Task: estimate the r2SCAN+rVV10 result for Bi4Au2O9 [P-421c].
Answer: calculated energy band gap 1.28 eV

Q: What does r2SCAN linear response give for Ruddlesden-Popper Sr3Mn2O7?
A: The spin-wave bandwidth (linear response) is 45 meV, the θ_CW (linear response) is -366 K, the magnon velocity from linear response is 16.6 km/s and the mean-field Néel temperature T_N from linear-response theory is 267 K.

Task: estimate the r2SCAN+U+rVV10 result for Na3TiCl6 [P21/c] (remark: the magnetic order is undecided).
Answer: total magnetic moment per atom 0.10 Bohr magnetons per atom

Task: estimate the r2SCAN+rVV10 result for LaHSe [P63/mmc].
Answer: formation energy -1.78 eV/atom

Q: What does r2SCAN meta-GGA give for K4VBr6 [Im-3m]?
A: The r2SCAN saturation magnetization μ_0M_s is 0.00 T.

Q: What does r2SCAN meta-GGA give for BaMg3Pt2 [P6/mmm]?
A: The V/N is 22.6 Å3/atom.

Q: What does r2SCAN+U+rVV10 give for MnPO4 [P21/c]?
A: The total magnetic moment per atom is 0.67 Bohr magnetons per atom.

Task: estimate the r2SCAN meta-GGA result for CuMg2Mn3O8 [C2/m].
Answer: formation energy -2.11 eV/atom

Q: What does HSE06 hybrid DFT give for Pb2PaO4I [P4/mmm]?
A: The calculated energy band gap is 2.91 eV.

Q: What does HSE06 hybrid DFT give for S3O4Cl6 [C2]?
A: The calculated energy band gap is 4.08 eV.

Task: estimate the DFT (PBE) result for SrB2Se4 [Cccm].
Answer: formation energy -0.69 eV/atom

Q: What does r2SCAN disordered spins, mean field give for CsFeO2 [Cc] (transition: Curie)?
A: The mean-field Curie temperature from disordered local moments is 1818 K.